Simulation summary

According to PBEsol + Landauer transport, O at the Σ3 (112)[1-10] symmetric tilt grain boundary (coherent twin) in bcc W (interstitial, 2.71 solute atoms per nm²) (remark: the same calculation in r2SCAN missed its lab check on pure metals' clean boundaries; may not be converged) has a ΔγGB (specific resistance change from the clean GB) of 0.189 fΩ m², an AR of 1.15 fΩ m², a mean probability of electron backscattering at the interface of 51.5 % and a specific Landauer conductance (per unit area) of 0.4464 ×10¹⁵ S/m².

According to rev-vdW-DF2, *Al(CH2CHCH2)(C2H5) → *Al(C2H5) + *CH2CHCH2 on the Al-terminated (100) facet of NiAl has a transition-state Al–C bond length for the bond being broken of 3.60 Å, a rigid-slab imaginary frequency at the first-order saddle point, given as a positive number of 26 cm^-1 and a zero-point energy contribution to the forward activation barrier of 0.00 eV.

According to r²SCAN, As on N's site next to P on N's site in wurtzite GaN (P63mc) (in its lowest form at each charge) (remark: not checked against measurements) has a minimum principal component of the elastic dipole tensor for q = 0 (positive = expansive) of 37.5 eV, a median of the three elastic dipole tensor eigenvalues for the defect with charge 0 (positive when the crystal tends to expand) of 38.4 eV and a largest principal value of the elastic dipole tensor in charge state 0 (positive for lattice expansion) of 40.7 eV.

According to HSE, fluorine on the oxygen site paired with carbon on the oxygen site in α-Al2O3 (charge +1, spin 1, about C1 symmetry, nucleus: O with 4 Al at 1.86 to 2.09 Å, 2.56 Å from the atom with the most spin) (remark: the ground state is unsure) has a smallest-magnitude principal value of the ¹⁷O hyperfine tensor of -12.7 MHz, a ¹⁷O principal hyperfine coupling constant (middle by magnitude) of -13.3 MHz, a principal component of A(¹⁷O) with the largest absolute value of -30.5 MHz and a core-polarization contribution to the ¹⁷O isotropic hyperfine coupling constant of 4.51 MHz.

According to r²SCAN+rVV10, the reaction SiH2(g) + H* → SiH3* (insertion in a surface bond) at a surface Si atom on 4H-SiC(0001) covered with H (0.98 nm² cell) (remark: not checked against measurements; a structure isn't fully relaxed) has a reaction energy at the most stable site found, from separated reactants to product of -2.65 eV.

At the HSE06 on r²SCAN geometries level, orthorhombic Pmc2₁ MgZnO2 with Ge at 2.6×10²¹ cm⁻³ on 12.5% of Mg sites (ordered alloy, periodic array of neutral dopants, at the undoped r2SCAN lattice, no spin-orbit coupling) (remark: not checked against measurements; the host is distorted throughout the cell) shows a conduction-band velocity normalised to the undoped value, after correction for supercell folding, at the energy to which one electron per dopant would fill the band of 0.77, a Bloch character of the unfolded conduction band at the filling level for one electron per dopant atom of 77 %, a Ge character of the CB (at EF for 1 e⁻ per dopant) of 8.0 % and a projected weight of the undoped conduction band on the atom to be replaced, at the level one electron per dopant would reach of 1.1 %.

According to HSE, zirconium on the hafnium site paired with sulfur on the oxygen site in monoclinic HfO2 (P2_1/c, no. 14) (charge +1, spin 1/2, on the O site with 3 Hf at a mean 2.08 Å, about C1 symmetry, nucleus: O with 3 Hf at 2.08 to 2.14 Å, 2.58 Å from the atom with the most spin) (remark: this charge is never the stable one) has a spin-up minus spin-down p occupation in the atom's PAW sphere of 0.021 electrons.

At the DD-PBE0 on HSE06 geometries level, scandium on the hafnium site paired with carbon on the oxygen site in ordered Hf0.5Zr0.5O2 (Pc, no. 7) (polar orthorhombic phase, Hf and Zr in alternate (001) planes, charge +2, spin 1/2, on the O site with 1 Hf and 2 Zr at a mean 2.11 Å, about C1 symmetry) shows a total spin population on the C atoms of 0.53 electrons, a total spin population on the Hf atoms of 0.00 electrons, a total spin population on the O atoms of 0.27 electrons, a total spin population on the Sc atoms of 0.08 electrons and a total spin population on the Zr atoms of 0.12 electrons.